Calculated properties

an O vacancy near the interface of amorphous La2O3 on amorphous SiO2, 1.2 Å into the amorphous SiO2 from interface 1, total charge 0, reaction: Si-Si + H2O → Si-OH + H-Si by r²SCAN + harmonic transition-state theory (remark: one path at one site in one model; a route with other bond changes is lower; the reactants have a lower arrangement; only H's modes are counted; no tunnelling; not checked against measurements) => forward-rate isotope ratio, H over D, at T = 125 °C 4.8, forward-rate isotope ratio, H over D, at T = 400 °C 2.7
otherwise hydrogen-saturated 2×1 silicon (001) surface, band of the umbrella of GeH3 bonded to Ge (one mode per cell) at the reacting site after the step Ge2H6(g) → Ge2H5* + H* (at the two atoms of one dimer (bare Si and bare Si)), cell covering 2.4 square nanometres by rev-vdW-DF2 (remark: the product may have lower forms) => band position (harmonic approximation) 757 cm-1
O interstitial in amorphous In<sub>2</sub>O<sub>3</sub>, site hosting a peroxide (O–O) dimer at q = 0, O neighbours In at 2.21, 2.42 Å and O neighbours In at 2.25, 2.32, 2.56 Å, n-type limit with E<sub>F</sub> at the CBM, O chemical potential from ½O<sub>2</sub> by DFT-r2SCAN (remark: a learned potential made the glass; not checked against measurements, and a related check on crystals missed; a single hole may be bound too weakly; one site in one model) => energy required to form the defect in charge state -1 0.04 eV
polar orthorhombic (Pca21) Hf0.5Zr0.5O2 with N on 3.12% of the anion sites and compensating vacancies on 1.56% of the O sites, (001) film at 0% biaxial strain, one quasi-random Hf16Zr16O61N2 cell, lowest unconstrained path found for polarization reversal in 32 formula units by DFT (LDA) (remark: not checked against measurements; the path passes a structure below both polar states) => switching barrier E<sub>b</sub> 41.3 meV per formula unit
non-crystalline HfO<sub>2</sub>, one triplet O2 molecule, energetically preferred site in one glass model, centered 2.2 Å from the nearest atom of the unperturbed network, closest approach O–O at 2.45 Å, guest at rest by r²SCAN+rVV10 (remark: a learned potential made the glass; the search can miss sites where the gas takes an electron or reacts) => net Bader charge on the molecule -0.18 e, spin population on the molecule normalised to that of the free molecule 0.90, molecular bond length 1.230 Å, largest atomic displacement u<sub>max</sub> (glass atoms only) 0.29 Å, deformation energy of the glass 0.33 eV
rutile tin dioxide [P4<sub>2</sub>/mnm, tetragonal], substitutional nitrogen on the oxygen site paired with substitutional nitrogen on the oxygen site (N<sub>O</sub>–N<sub>O</sub>), charge +1, spin 1/2, about C1 symmetry, nucleus: N with 1 N at 1.42 Å and 3 Sn at 2.14 to 2.23 Å, part of the defect, 1.42 Å from the atom with the most spin by DFT-HSE06 (remark: this charge is never the stable one) => principal component of A(¹⁴N) with the smallest absolute value -7.93 MHz, intermediate-magnitude principal value of the ¹⁴N hyperfine tensor -8.67 MHz, principal ¹⁴N hyperfine coupling constant of largest magnitude 20.7 MHz, core-polarization contribution to the ¹⁴N isotropic hyperfine coupling constant -8.58 MHz
SiH<sub>3</sub>SiHSiH<sub>3</sub>–H bond-breaking step Si<sub>3</sub>H<sub>8</sub>* → SiH<sub>3</sub>SiHSiH<sub>3</sub>* + H* on Si-terminated NiSi<sub>2</sub>(111) with 1.7 PF<sub>3</sub> nm⁻² preadsorbed, 1.15 nm² of surface per periodic cell by RPBE//rev-vdW-DF2 => transition-state energy referenced to the vapor-phase reactant 1.03 eV
RhSi (rhodium silicide) [Pnma, orthorhombic], indium diffusion via vacancies, Si sublattice, paired with V_Si, lattice parameters b < a < c by DFT-r2SCAN (remark: not checked against measurements; activation energies built on it missed their lab check) => energy barrier for migration parallel to [010] 1.33 eV, E<sub>m</sub> (3D), upper bound 2.49 eV, maximum saddle-point energy of the dopant-moving jumps, with the lowest dopant–vacancy pair as zero 0.66 eV
shorted metal-ferroelectric-metal structure of Pca2_1 Hf<sub>0.5</sub>Zr<sub>0.5</sub>O<sub>2</sub>(111) with Ru(0001) as top and bottom electrodes, 6 cation planes thick, ordered alloy, hcp Ru strained to fit the film, abrupt single-domain model, polarization counted from cubic fluorite, polarized from bottom to top, with one added O atom just under cation plane 3 from the bottom (by its place in the cubic fluorite), one per 45 Å², neutral cell by LDA on r²SCAN+rVV10 geometries (remark: not checked against measurements; the defect may be spread over several sites; includes a change in the film far from the defect; includes a slide or shear of the stack; includes the electrode's rearranging) => raw formation energy of an added O atom with respect to O<sub>2</sub> at 0 K -2.19 eV
thermal ALD of NiAl on Al-terminated NiAl(100) from Ni(CH2CHCH2)Cp, then Al(C2H5)3, doses: 10 Pa for 2 s then 100 Pa for 10 s, with 5 s purges by a mean-field microkinetic model on RPBE//rev-vdW-DF2 (worse than guessing on published processes) (remark: this model missed its lab check; growth from the precursor alone may be false; the precursor already loosens a ligand as it lands; the model has no sink for the precursor's carbon, so any that stays limits growth; no growth of NiAl, with solid C favoured; that may be false, as this functional puts deposition too far uphill) => net growth per cycle (GPC) of Al at 100 °C 0.00 atoms/nm², net growth per cycle (GPC) of Ni at 100 °C 0.00 atoms/nm²
cleavage of the Zn–S bond by H<sub>3</sub>PO<sub>4</sub> in water for the Zn(OH)(H<sub>2</sub>O)<sub>2</sub>-SH cluster model of ZnS, 3 further explicit waters, etchant at 1 mol/L, a second alternative to the lowest path found, a path on which the metal first binds the new group by ωB97M-V/SMD//B3LYP-D4 (remark: this method missed its lab check; the metal has fewer neighbors than in many solids, so may react far more easily than its film; the metal may hold too few waters; ωB97M-V's barriers on metals are below measured ones) => maximum Gibbs energy rise from the reactants or any minimum to a later transition state at 25 °C 68.4 kJ mol⁻¹
InGaZnO<sub>4</sub> quenched into the amorphous state at 3 K ps⁻¹, O atom (bonded to 2 In and 1 Zn; 3.92 Å from the defect) at an O vacancy with one H 3.6 Å away (charge -1; as H on metal; the missing O was bonded to 2 In and 1 Zn; the metals nearest to the vacant site are Zn at 1.4 Å, Ga at 1.5 Å, In at 2.4 Å, Zn at 2.9 Å and Zn at 3.5 Å) by DFT-r2SCAN (remark: not checked against measurements; a learned potential made the glass; metals trap two of the electrons, and in HSE06 such forms are almost never as stable as charge +1; without the cell's charged background, about 0.2 eV higher per unit of positive charge; with the core hole its sign may differ) => initial-state O 1s core-level binding energy shift relative to the O average in the defect-free film -0.65 eV, initial-state contribution to the O 1s binding energy shift, referenced to the same atom with no defect present -0.01 eV
ZrCl<sub>4</sub> adsorbed on Cl-terminated Ge(111), with one Cl on each top Ge atom, not dissociated, surface concentration 0.80E14 cm-2 by r²SCAN+rVV10 (remark: not checked against measurements) => E<sub>ad</sub> (negative values indicate attraction to the surface) -0.33 eV
an O vacancy with added H near the interface of amorphous HfO2 on amorphous Al2O3, 0.1 Å into the amorphous Al2O3 from interface 1 by DFT-HSE06 (remark: one site in one model; not checked against measurements) => binding energy of H relative to interstitial H at 4.6 Å into the amorphous Al<sub>2</sub>O<sub>3</sub>, positive for bound, E<sub>F</sub> at the a-HfO<sub>2</sub> CBM 0.09 eV
HfO<sub>2</sub>/SiO<sub>2</sub> on (001) Si<sub>0.75</sub>Ge<sub>0.25</sub> coherently strained to silicon, N on Si's site with added H (charge 0; 3.2 Å into the Si0.75Ge0.25 from the Si0.75Ge0.25/SiO2 interface at the channel's upper face; nearest its centre are H at 1.0 Å, N at 1.0 Å and Si at 2.1 Å) in a stack by PBEsol on HSE06 geometries (remark: atoms' shifts narrowly missed their lab check; one small model of the interface; the alloy is an ordered stand-in) => defect-induced initial-state ΔE<sub>B</sub>(Si 2p) for one atom at a distance of 2.1 Å from the defect center 0.82 eV, defect-induced Si 2p XPS binding energy shift in the initial-state approximation, averaged over 2 atoms located 2.2 Å from the center of the defect 0.84 eV, defect-induced initial-state ΔE<sub>B</sub>(Si 2p) for one atom at a distance of 2.5 Å from the defect center -0.51 eV, defect-induced Ge 2p XPS binding energy shift in the initial-state approximation, averaged over 3 atoms located 3.6 Å from the center of the defect 0.05 eV, defect-induced Si 2p XPS binding energy shift in the initial-state approximation, averaged over 2 atoms located 3.7 Å from the center of the defect 0.18 eV, initial-state Si 2p core-electron binding energy shift (ΔCEBE) induced by the defect on one atom lying 3.8 Å from its centre, the lower in value of 2 classes at that radius -0.12 eV
H_i in a-InGaSnZnO (In:Ga:Sn:Zn = 2:1:1:2), simulation cell of 145 atoms, sample ID 1 by HISS + transition-state theory with r²SCAN prefactors (remark: a learned potential made the glass; the activation energy is too high, to judge by measurements on In-Ga-Zn oxides) => log₁₀ D<sub>q</sub> (cm² s⁻¹), q = +1, at 100 °C -21.5, log₁₀ D<sub>q</sub> (cm² s⁻¹), q = +1, at 200 °C -17.2, log₁₀ D<sub>q</sub> (cm² s⁻¹), q = +1, at 300 °C -14.4, log₁₀ D<sub>q</sub> (cm² s⁻¹), q = +1, at 400 °C -12.4
tetragonal perovskite lead titanate, molybdenum interstitial (Mo<sub>i</sub>) by DFT-r2SCAN (remark: the spin is unsure; a lower state may be missing) => Mo local moment for q = +1 (PAW sphere) 2.22 μB, Mo local moment for q = 0 (PAW sphere) 1.64 μB
AlN (aluminum nitride), substitutional yttrium on the aluminum site paired with the nitrogen self-interstitial (Y<sub>Al</sub>–N<sub>i</sub>), charge +2, C1 symmetry, local vibrational mode: the only one, mainly a stretch of N-N by DFT-r2SCAN => harmonic wavenumber ν̃ 1760 cm-1, harmonic vibrational frequency with the defect's ¹⁴N replaced by ¹⁵N 1729 cm-1, harmonic vibrational wavenumber after ¹⁴N → ¹⁵N isotopic substitution of one N atom 1.20 Å from the defect's N 1733 cm-1
antipolar orthorhombic (Pbca) ZrO<sub>2</sub> doped with 3.12 cat.% Zn, charge-compensated by oxygen vacancies on 1.56% of the O sites, polar-phase (111) in-plane lattice, ε<sub>∥</sub> = +2%, this phase in its lowest-energy epitaxial orientation, single quasirandom Zr<sub>31</sub>ZnO<sub>63</sub> supercell by HSE06 on r²SCAN+rVV10 geometries (remark: not checked against measurements) => highest occupied level relative to that of the polar Pca2_1 film, aligned at the anions -0.07 eV, E<sub>CBM</sub> − E<sub>CBM</sub>(polar Pca21 film), aligned at the anions -0.08 eV
C-type scandium oxide, cobalt interstitial (Co<sub>i</sub>) by DD-RSH-CAM (remark: a lower state may be missing; less sure for a partly filled d or f shell; a charge may not be stable; an unsure finite-size correction; the carriers may be the host's own; the host's gap may be too wide; this method missed its lab check) => (+5/+3) defect level above the top of the valence band 0.18 eV, (+5/+3) defect level below the bottom of the conduction band 7.10 eV
(001) facet of SnF<sub>4</sub>, top Sn atom (originally bonded to 6 F) carrying 1 CF3COO (the surface has 1 F fewer), simulation cell with a 1.65 nm² cross-section parallel to the surface by r²SCAN+rVV10 => atoms-in-molecules (AIM) Bader charge of Sn 2.81 e, total ligand charge by Bader partitioning -0.60 e, outward displacement Δz of the tin atom -0.02 Å, minimum bond length of the Sn atom to the surface 2.03 Å, N<sub>b</sub>(Sn–surface), remaining 4
antipolar o-Hf<sub>0.5</sub>Zr<sub>0.5</sub>O<sub>2</sub> (Pbca) with 3.12% of cation sites occupied by Sr and 3.12% by W, zero stress, one Hf<sub>15</sub>Zr<sub>15</sub>SrWO<sub>64</sub> special quasirandom structure (SQS) by r²SCAN+rVV10 => effective coordination number of Sr 6.8, mean bond distance of Sr to its bonded neighbours 2.390 Å, effective coordination number of Hf 6.8, mean bond distance of Hf to its bonded neighbours 2.135 Å, effective coordination number of Zr 6.7, mean bond distance of Zr to its bonded neighbours 2.146 Å
interstitial H near the interface of amorphous ZrO2 on amorphous Al2O3, 4.7 Å into the amorphous Al2O3 from interface 2, bonded to 1 O at charge +1, bonded to 2 Al at charge -1, Fermi level at the VBM of amorphous ZrO2, against H2 molecules by DFT-HSE06 (remark: one site in one model; its depth differs with its charge; not checked against measurements) => formation energy of the +1 charge state -3.07 eV
corundum (alumina), substitutional carbon on the aluminum site paired with substitutional lanthanum on the aluminum site (C<sub>Al</sub>–La<sub>Al</sub>), charge +2, spin 1/2, about C1 symmetry, nucleus: O with 3 Al at 1.79 to 1.98 Å, 2.08 Å from the atom with the most spin by DFT-HSE06 => isotropic hyperfine interaction with the oxygen-17 nucleus -89.2 MHz, anisotropic ¹⁷O hyperfine coupling constant b (A∥ = a + 2b) -60.2 MHz, net unpaired spin inside the atomic Voronoi polyhedron 0.364 electrons, spin-up minus spin-down s occupation in the atom's PAW sphere 0.013 electrons, net p-electron spin within the atom's projector augmented-wave sphere 0.313 electrons